Relaxed structures from a DFT study of C on Al's site near the interface of amorphous Al2O3 on amorphous InGaZnO4

They can include metastable forms and reference structures, such as a clean host or a free molecule. Learned potentials proposed many of the starting structures, and made any amorphous part.

A periodic cell (Al103CGa40In40O316Zn40, charge +1), relaxed in HSE06:
540
Lattice="11 11 0 -11 11 0 0 0 25.6374" pbc="T T T"
Ga -2.598 3.911 0.125
O 7.398 9.366 0.072
O -3.441 9.417 0.211
O 0.241 9.93 0.244
O 0.221 20.843 0.156
Ga -2.648 14.789 0.289
In 2.632 3.97 0.468
In 2.589 14.914 0.497
O -5.308 7.149 0.614
Zn -4.106 11.168 0.649
O 5.837 7.886 0.694
Zn -7.513 11.528 0.658
Zn 3.572 11.481 0.693
In 3.624 7.634 0.948
In -1.709 19.944 0.881
O -1.975 5.392 1.07
O 3.934 5.508 1.073
In -7.427 7.493 1.052
In -1.622 9.069 1.073
O -5.283 14.085 1.131
Ga -5.319 16.004 1.088
O -1.956 16.308 1.143
Ga 5.667 16.274 1.069
O 1.373 18.689 1.085
In -0.004 6.131 1.169
O 1.372 7.726 1.154
O 5.776 14.217 1.166
In -0.016 17.11 1.156
Zn 8.02 12.175 1.25
O 3.818 16.374 1.325
O -1.86 2.787 1.482
Zn 0.092 2.838 1.545
O 0.32 0.898 1.647
O 3.252 9.746 1.557
O -7.71 9.791 1.57
O -8.024 13.213 1.631
O -1.953 13.666 1.594
Zn -0.047 13.894 1.623
O 3.143 13.177 1.706
Zn -9.597 9.626 1.752
O 0.387 11.973 1.752
Zn 1.391 9.625 1.853
O 0.956 4.435 2.172
O 8.774 10.587 2.182
O 0.946 15.437 2.182
O -5.231 11.22 2.311
Ga 5.517 12.98 2.448
O -2.237 10.582 2.472
O 5.444 11.166 2.541
O -1.405 18.569 2.487
O -1.428 7.549 2.558
Ga -5.226 13.024 2.575
O -4.671 16.497 2.781
O -4.632 5.576 2.855
Zn -2.59 5.823 2.901
O 4.252 7.651 3.014
Ga 10.326 11.217 3.019
Zn -2.562 16.818 2.96
O -6.724 7.69 3.064
Ga -0.665 11.297 3.084
O 7.299 12.77 3.124
In -6.764 9.855 3.444
Ga -8.196 13.007 3.437
Zn -2.189 2.875 3.481
O 0.328 9.704 3.498
In 4.133 9.831 3.513
Ga 2.776 12.984 3.489
Zn -2.188 13.835 3.503
O 0.372 20.71 3.452
O 0.963 6.66 3.681
O 1.024 17.705 3.657
O -3.865 13.003 3.799
O -6.43 13.633 3.866
O 4.58 13.645 3.919
Zn 4.973 15.659 3.94
Ga -0.289 18.971 3.898
Ga 1.302 4.827 3.97
Ga -0.327 7.954 3.97
In 7.16 10.842 4.014
Zn -6.021 15.64 4.009
Ga 1.339 15.866 3.961
In -3.639 10.864 4.145
O -8.129 11.329 4.107
O -1.758 4.536 4.224
Zn 2.801 7.073 4.154
In 5.933 7.289 4.247
O 2.767 11.322 4.19
Zn 2.85 18.105 4.237
In -5.009 7.316 4.303
O -1.704 15.504 4.273
O -0.962 1.424 4.361
O 1.587 2.964 4.384
O -5.019 9.371 4.427
O 1.605 14.014 4.408
O 3.174 5.144 4.521
O -0.925 12.448 4.489
O 5.891 9.315 4.561
O 3.191 16.176 4.565
O -3.167 17.825 4.882
Zn -9.43 10.177 5.017
O -3.138 6.905 5.056
O -8.084 8.812 5.112
O 2.874 8.76 5.085
Zn 1.498 10.116 5.059
O 8.644 10.054 5.296
O -2.273 10.059 5.528
Ga -5.337 13.367 5.509
O -4.838 15.159 5.506
O 6.186 15.151 5.457
Ga 5.531 13.436 5.582
Zn 0.107 2.948 5.708
Zn 0.044 14.014 5.675
O -0.465 19.121 5.686
O -0.38 8.121 5.763
O 6.582 11.985 5.785
O 0.838 4.904 5.888
In -2.782 4.994 5.947
O -4.461 11.848 5.94
In -2.79 15.954 5.948
O 0.814 15.959 5.877
O -5.986 6.836 6.135
O 5.015 6.781 6.097
In 9.652 11.526 6.331
In 2.761 4.044 6.38
In 2.711 15.077 6.401
In -2.457 19.21 6.417
In -1.274 11.558 6.495
In -2.356 8.224 6.614
O -6.904 13.324 6.576
O 4.011 13.311 6.612
Zn 0.27 6.54 6.731
O -10.282 10.742 6.678
Zn 0.207 17.587 6.707
O 0.796 10.754 6.758
O -1.367 2.583 6.916
In -7.18 8.311 6.92
In 3.855 8.285 6.869
O -1.359 13.621 7.013
Zn 2.6 11.946 7.114
Zn -8.294 11.953 7.13
O 1.453 2.544 7.214
O 4.144 10.394 7.219
O 1.402 13.589 7.211
O -6.903 10.408 7.292
O -1.698 17.33 7.307
Zn -5.396 5.443 7.423
O -1.614 6.283 7.364
Zn -5.393 16.404 7.404
In 6.327 10.832 7.527
O 1.719 7.695 7.601
O 1.66 18.732 7.605
O 7.015 8.822 7.7
In -4.648 10.815 7.684
O -3.622 4.45 7.775
O -3.968 8.813 7.831
O -3.618 15.441 7.789
Ga 0.795 9.296 7.926
Ga 0.773 20.358 7.922
O 3.966 4.495 7.996
O 8.39 11.406 8.039
O 3.971 15.494 7.987
O -2.58 11.422 8.173
In 8.061 13.549 8.44
In -2.943 13.571 8.524
O -0.895 9.036 8.629
O -4.942 12.887 8.641
O 6.044 12.88 8.572
Ga -6.606 13.727 8.559
Ga 4.364 13.716 8.569
O -0.893 20.097 8.689
In 0.247 3.022 8.861
In 0.21 14.046 8.861
Zn -2.461 5.5 9.003
O -6.844 8.339 9.012
O 4.185 8.33 8.963
Zn -2.489 16.549 8.99
Ga 3.879 10.224 9.114
O 3.303 12.148 9.079
O -7.692 12.192 9.13
Ga -7.149 10.236 9.186
O -5.119 6.123 9.304
O 5.905 6.135 9.28
O -9.057 9.803 9.344
O 1.971 9.77 9.334
O -0.056 1.108 9.583
O -1.588 3.763 9.577
Zn 2.268 7.604 9.56
In 6.286 8.171 9.584
O -0.042 12.104 9.564
O -1.592 14.827 9.63
Zn 2.223 18.608 9.571
In -4.744 8.149 9.66
O 5.703 10.368 9.693
O -5.337 10.393 9.782
In 9.349 10.887 9.88
O 1.7 3.907 10.01
In -1.647 10.947 10.012
O 1.656 14.918 10.035
Ga -1.025 7.892 10.133
O -2.678 7.038 10.219
Zn -9.358 11.518 10.192
Zn 1.664 11.503 10.15
O -2.697 18.094 10.208
Ga -1.03 18.93 10.182
Ga 4.711 5.309 10.395
O 0.49 6.93 10.382
O -6.463 14.45 10.368
O 4.486 14.434 10.368
Ga 4.674 16.295 10.401
O 0.465 17.938 10.4
Zn 6.139 12.185 10.487
O 8.084 12.464 10.518
Zn -4.885 12.25 10.553
O -2.931 12.528 10.593
O 3.227 6.451 10.766
O 3.199 17.447 10.771
Ga 2.892 3.023 11.189
Ga 2.842 14.04 11.216
O -1.252 9.367 11.29
O -1.269 20.407 11.325
In 1.236 5.349 11.584
In 1.178 16.349 11.624
In -1.846 2.792 11.713
O -8.824 12.441 11.747
O 2.179 12.419 11.72
In -1.828 13.863 11.758
O -5.123 8.493 11.943
O -7.635 9.38 11.866
O 3.38 9.367 11.868
O -5.569 5.937 12.044
O 5.447 5.949 12.042
Zn -3.462 6.254 11.962
Ga -6.794 7.529 11.992
Ga 4.234 7.536 11.996
O 5.893 8.507 11.956
Zn -3.461 17.302 11.972
O -0.094 3.719 12.149
O -5.759 12.227 12.242
O 5.297 12.201 12.196
O -0.068 14.709 12.265
O -2.877 4.501 12.393
Zn -6.024 10.342 12.428
Zn 4.989 10.332 12.432
O -2.89 15.548 12.407
O 2.867 4.277 12.498
O 2.843 15.29 12.525
O -0.842 1.146 12.849
O -0.875 12.092 12.776
Ga 0.98 1.304 13.128
Ga -1.198 8.914 13.081
Ga 0.944 12.26 13.067
Ga -1.213 19.96 13.123
O -2.706 7.751 13.191
O -2.703 18.771 13.216
Ga 2.286 9.11 13.347
O 0.556 8.248 13.407
Ga -8.72 9.13 13.362
O 0.539 19.298 13.449
Zn 4.356 4.918 13.461
O 3.277 7.346 13.53
Zn 4.362 15.9 13.467
O 3.266 18.371 13.531
O 0.638 5.567 13.657
Ga -5.06 13.048 13.693
Ga 5.966 13.024 13.66
O 0.575 16.632 13.654
Ga -4.312 8.436 13.754
Ga 6.689 8.447 13.775
O -3.208 13.196 13.76
O 7.816 13.192 13.774
Al -0.016 3.982 13.896
O 1.518 10.739 13.932
O -9.453 10.777 13.96
O -5.122 14.847 14.03
O 5.882 14.82 14.013
Al -3.242 4.063 14.065
O -4.753 10.185 14.068
O 6.247 10.194 14.086
Al 0.061 15.007 14.06
Al -3.246 15.077 14.068
O 1.018 13.542 14.326
O 1.015 2.643 14.363
Al 0.692 6.952 14.638
O -1.491 9.936 14.556
O 9.485 9.938 14.626
Al 0.638 17.993 14.673
In -1.692 12.073 14.778
In 9.311 12.062 14.82
O -1.557 14.807 14.849
O -1.522 3.868 14.852
O -3.521 5.587 15.037
O -7.875 9.243 15.122
O 3.107 9.227 15.116
O -3.519 16.59 15.058
O -5.217 7.62 15.235
O 5.75 7.621 15.234
Al -7.352 7.517 15.341
Al 3.673 7.516 15.342
O 5.338 12.46 15.344
O 4.155 5.706 15.376
O -5.671 12.451 15.374
O 4.154 16.718 15.36
O -0.773 7.221 15.553
O -0.801 18.24 15.641
Al -9.032 10.444 15.701
Al 1.955 10.437 15.674
Al -4.805 10.931 15.67
Al 6.19 10.941 15.684
O 1.982 17.778 15.749
O 1.999 6.764 15.762
O 3.098 14.422 15.819
O 3.088 3.413 15.864
Al -5.144 5.736 15.853
Al -5.147 16.693 15.852
Al -2.325 6.48 16.041
Al -1.131 8.956 15.983
Al 1.405 2.547 16.128
Al 2.506 5.061 16.142
Al 1.429 13.537 16.071
O 0.682 15.271 16.089
Al 2.464 16.059 16.091
Al -2.366 17.5 16.098
Al -1.166 19.976 16.094
O -3.16 11.314 16.206
O 7.826 11.329 16.236
O -8.75 12.022 16.322
O 2.258 12.009 16.299
O -0.47 1.888 16.445
O 0.716 4.274 16.418
O -2.745 8.246 16.375
O 8.188 8.257 16.397
O 0.464 9.662 16.404
Al -6.386 13.758 16.425
Al 4.643 13.798 16.366
O 0.475 20.666 16.389
O -0.453 12.872 16.452
Al -1.15 3.59 16.699
Al -1.163 14.571 16.666
O -5.437 9.746 16.803
O 5.548 9.773 16.824
O -5.229 15.095 16.786
O 5.782 15.136 16.779
Al -4.421 8.24 16.948
Al 6.508 8.225 16.961
O -2.051 5.159 17.203
O -2.069 16.13 17.212
O -7.035 7.668 17.287
O 4.011 7.692 17.31
O -2.902 13.788 17.262
O 8.085 13.814 17.257
O -4.298 6.421 17.384
O -4.337 17.4 17.382
Al -3.68 4.346 17.63
Al -3.701 15.295 17.639
O -8.262 10.163 17.681
O 2.753 10.182 17.692
Al -6.795 9.312 17.836
Al -3.067 12.127 17.777
Al 7.927 12.157 17.791
O 2.613 5.223 17.907
Al 4.215 9.336 17.889
O -6.675 12.921 17.933
O 4.349 12.943 17.864
O 2.529 16.216 17.859
O 1.565 13.586 18.048
O 1.543 2.543 18.119
Al 1.008 9.585 18.109
Al 2.677 12.079 18.118
Al 0.984 20.577 18.099
Al -8.352 12.053 18.16
Al 2.74 17.882 18.328
Al 2.804 6.888 18.353
Al 1.11 4.324 18.468
O -0.66 14.505 18.491
O -0.709 3.488 18.553
O 1.459 7.963 18.583
O -4.477 11.511 18.647
Al -0.084 12.786 18.621
Al 1.161 15.304 18.633
O 1.379 18.944 18.574
O -0.819 20.077 18.556
Al -0.1 1.782 18.715
O -4.171 8.522 18.722
O -0.713 9.066 18.698
O 6.526 11.528 18.683
O -1.631 11.779 18.742
O 0.104 5.756 18.834
O 6.721 8.493 18.753
O 0.918 11.219 18.849
O 9.331 11.786 18.788
O -10.118 11.187 18.852
O 0.121 16.74 18.887
Al -3.713 6.817 19.176
Al -1.531 16.042 19.215
Al -3.802 17.778 19.181
O -3.483 4.774 19.341
Al -1.512 5.05 19.289
Al -0.192 7.413 19.342
O -3.546 15.752 19.34
O -2.057 17.823 19.337
Al -0.302 18.425 19.281
Al 5.164 12.551 19.404
O -1.985 6.851 19.483
Al -5.841 12.492 19.468
O -6.417 9.331 19.614
O 4.556 9.391 19.685
Al -1.476 10.299 19.693
Al 9.459 10.259 19.677
Al -4.578 9.968 19.801
Al 6.395 9.958 19.845
O 3.43 11.965 19.849
O -7.631 11.875 19.878
O 3.489 17.737 19.925
O 3.522 6.713 19.953
O 1.765 4.289 20.311
O -5.011 6.414 20.335
O 1.894 15.238 20.336
O 5.994 6.414 20.448
O 0.466 12.942 20.436
O -4.917 13.75 20.431
O 6.008 13.859 20.383
O 0.445 1.869 20.491
O -2.968 10.212 20.54
O 7.997 10.075 20.585
Al -6.13 7.768 20.722
Al -10.023 11.155 20.735
Al 0.995 11.261 20.732
Al 4.823 7.767 20.829
O -8.906 9.733 20.842
Al -4.805 15.59 20.795
Al 6.174 15.668 20.762
Al 3.018 5.353 20.933
O 2.183 9.912 20.888
Al -7.224 10.463 20.927
O -5.419 11.328 20.877
O 5.622 11.425 20.908
O -1.227 15.684 20.942
O -1.201 4.681 21.019
O 0.533 7.305 21.018
Al 3.871 10.62 20.963
Al 2.975 16.47 21.027
O 0.128 18.434 21.002
O -0.48 10.345 21.111
O -0.537 21.31 21.071
Al 1.324 2.985 21.442
O -4.764 8.784 21.436
O 4.425 4.437 21.481
O 6.09 8.856 21.547
Al 1.346 13.989 21.48
O 4.407 15.581 21.604
Al 6.547 12.765 21.741
Al 1.72 8.44 21.769
Al -4.374 12.636 21.815
Al 0.089 16.738 21.803
Al 1.694 19.134 21.753
Al 0.238 5.663 21.888
O -7.358 8.207 21.993
O 3.502 8.063 22.084
Al -3.392 9.621 22.145
O 1.859 17.253 22.14
Al 7.581 9.47 22.222
O -3.776 4.805 22.273
O 8.24 13.228 22.253
O -2.714 13.319 22.272
O -3.84 15.781 22.346
Al -2.15 4.005 22.351
O 2.187 5.88 22.433
Al -2.134 15.207 22.402
O 1.024 11.542 22.549
O -8.286 13.426 22.456
O 2.757 13.44 22.484
O 0.477 3.916 22.634
O -10.013 11.407 22.555
O 0.485 14.95 22.637
O -7.144 10.901 22.739
O 3.948 10.921 22.801
Al -0.38 21.137 22.846
Al -0.383 10.318 22.908
Al -6.84 14.367 22.886
Al 4.166 14.409 22.912
O -1.915 9.128 23.003
O -4.023 11.081 23.012
O -1.883 20.007 22.968
O -0.888 6.156 23.107
O 7.071 11.041 23.135
O -5.395 13.359 23.11
O 5.645 13.444 23.11
O -1.163 16.843 23.104
O 0.81 19.797 23.247
O 0.789 8.945 23.285
Al -8.536 11.837 23.287
Al 2.523 11.849 23.331
Al 3.378 6.858 23.39
O -5.912 6.411 23.569
Al -6.841 7.847 23.616
Al -4.364 5.728 23.678
O 4.832 6.026 23.689
Al -5.664 10.761 23.696
Al -4.47 16.783 23.727
Al -1.806 18.357 23.712
Al -1.656 7.513 23.755
Al 8.386 12.228 23.753
Al 5.388 10.867 23.876
Al -2.301 12.733 23.894
O -3.492 18.164 23.893
O -1.693 3.824 24.12
O -3.36 7.133 24.148
O 9.899 11.391 24.141
O -5.625 9.066 24.211
O -0.992 11.564 24.202
O -1.671 14.522 24.234
Al 0.084 3.923 24.303
Al 0.12 14.941 24.321
O 2.664 7.748 24.702
O 5.444 9.276 24.679
O -6.955 14.359 24.67
O 4.068 14.553 24.663
O 2.842 18.982 24.748
O -8.888 11.52 24.945
Al 0.983 8.393 25.031
O 2.146 11.523 24.98
Al -5.33 13.48 24.976
Al 5.696 13.66 25.036
Al 1.036 19.329 24.967
O -4.294 4.613 25.105
O 7.552 12.981 25.144
O 0.447 2.494 25.244
O 1.034 5.061 25.244
Al -4.43 8.157 25.154
O -5.839 11.709 25.202
O 5.086 11.954 25.208
O -3.535 12.927 25.171
O -4.239 15.691 25.211
O 1.025 16.131 25.22
O -0.777 18.586 25.173
O -0.747 7.702 25.273
Al 0.373 0.679 25.401
O 0.61 13.587 25.358
Al 0.451 11.753 25.515
C 6.248 8.815 25.576
